Computed values

Si: the Si(001) surface with 3 Ge added, structure 434241; PBEsol; energy referenced to the starting point: -0.74 eV